Computed values

Calculations on the gas-phase reaction Sn(dmamp)2 + H2O → Sn(OH)(dmamp) + Hdmamp (dmamp: 1-dimethylamino-2-methyl-2-propoxo) with ωB97M(2)//PBE0-D3(BJ) (remark: not checked against measurements; the barrier from the reactants' complex may be much higher) yield an activation enthalpy at 298 K (one step, from separated reactants) of 39.2 kJ/mol. With ωB97M(2)//ωB97M-V, we obtain for the gas-phase reaction Ir(iPr-amd)(chd) + NH3 → Ir(NH2)(chd) + HiPr-amd (chd: 1,3-cyclohexadiene, iPr-amd: N,N'-diisopropylacetamidinato) (remark: not checked against measurements; the saddle lies below the separated products; the barrier from the reactants' complex may be much higher) an activation enthalpy at 298 K (one step, from separated reactants) of 28.8 kJ/mol. Calculations on the gas-phase reaction TaCl5 + SiH4 → TaHCl4 + SiH3Cl with r2SCAN-D4//PBE0-D3(BJ) (remark: not checked against measurements) yield an activation enthalpy at 298 K (one step, from separated reactants) of 73.6 kJ/mol. Calculations on the gas-phase reaction Hf(NHiPr)(NMe2)3 → Hf(NH2)(NMe2)3 + propene with r2SCAN-D4//PBE0-D3(BJ) (remark: not checked against measurements) yield an activation enthalpy at 298 K (one step) of 274.8 kJ/mol. Calculations on the gas-phase reaction SiH2I2 + HF → SiH2FI + HI with ωB97M-V//PBE0-D3(BJ) (remark: not checked against measurements; the barrier from the reactants' complex may be much higher) yield an activation enthalpy at 298 K (one step, from separated reactants) of 97.3 kJ/mol, a Gibbs energy of activation at 298 K and 1 bar (one step, from separated reactants) of 137 kJ/mol, a Gibbs energy of activation at 500 K and 1 bar (one step, from separated reactants) of 165 kJ/mol and a Gibbs energy of activation at 700 K and 1 bar (one step, from separated reactants) of 192 kJ/mol. Calculations on the vapor-phase conversion of IrH(CO)₃ into IrH₃(CO)₃ via H₂ oxidative addition with PBE0-D3(BJ)//ωB97X-D3(BJ) (remark: the same calculation in ωB97M-V missed its lab check on activation energies) yield an activation enthalpy at 298 K (from separated reactants, singlet path) of -2.1 kJ/mol. With PBE0-D3(BJ), we obtain for the gas-phase reaction HfBr4 + NH3 → HfBr3(NH2) + HBr (remark: not checked against measurements; the saddle lies below the separated products; the barrier from the reactants' complex may be much higher) an activation enthalpy at 298 K (one step, from separated reactants) of 65.3 kJ/mol and an activation entropy at 298 K and 1 bar (one step, from separated reactants) of -131 J/(mol K). Calculations on the gas-phase reaction CH3N(CH3)CHO → HN(CH3)2 + CO with RPBE//PBE0-D3(BJ) (remark: the same calculation in ωB97M-V missed its lab check on main-group barriers) yield an activation enthalpy at 298 K (one step) of 302.8 kJ/mol.